First-principles data

At the RPBE//r²SCAN+rVV10 level, the reaction HfH* + 3 F* → Hf vacancy + HfHF3(g) at a top Hf atom (originally bonded to 6 F; already out on the surface, 6.3 Å from its lattice site) on fluorinated monoclinic HfO2(-111), with 18.3 F per nm² (in a rebuilt form of the surface, 1.31 nm² cell) (remark: not checked against measurements; the surface has many rebuilt forms, and lower ones may exist; the surface is metastable, as it has a lower form) shows a desorption energy (E_des) of the etch product of 0.08 eV.

According to LAK on r²SCAN geometries, an O atom (bonded to 3 In and 1 Zn; 2.65 Å from the defect) at an O vacancy with one H 3.4 Å away (charge -1; as H on metal; the missing O was bonded to 2 In, 1 Ga and 1 Zn; the metals nearest to the vacant site are In at 1.5 Å, In at 1.8 Å, In at 2.6 Å, In at 2.8 Å and Ga at 3.4 Å) in amorphous In-Ga-Zn oxide (In:Ga:Zn = 2:3:1) (remark: such values missed their lab check; a learned potential made the glass; metals trap two of the electrons, and in HSE06 such forms are almost never as stable as charge +1) has a ¹⁷O quadrupolar coupling constant C_Q of -3.03 MHz.

According to DD-r²SCAN, a carbon–potassium defect pair (C_O–K_i) in low quartz (SiO2) (in its lowest form at each charge) (remark: not checked against measurements) has an Ω_rel for q = -1 with E_F at the valence-band maximum of 30.1 Å³, a trace of the relaxation volume tensor for q = -1, E_F at the CBM of 9.5 Å³, a slope of defect formation energy vs. (001) biaxial tensile strain, charge state -1, Fermi level at VBM of -134 meV/%, a dE_f/dε for uniaxial stress ∥ [100] (ε > 0 in tension, q = -1, E_F = E_VBM, min. over orientations) of -83 meV/% and a strain coefficient of the formation energy (tension positive) for uniaxial loading along [100] with free lateral relaxation, most positive over orientations, charge -1, Fermi level at E_V of -20 meV/%.

At the HSE06 on r²SCAN geometries level, an O atom (bonded to 4 Ga; 3.88 Å from the defect) at interstitial H (charge -1; as H on metal; nearest metals Ga at 1.7 Å, Ga at 1.9 Å, In at 3.3 Å, Ga at 3.4 Å and Ga at 3.4 Å) in amorphous indium gallium oxide with an atomic In:Ga ratio of 1:2 (remark: such values missed their lab check; a learned potential made the glass; usually not the lowest form at this charge) shows a ¹⁷O quadrupolar coupling constant C_Q of 2.94 MHz.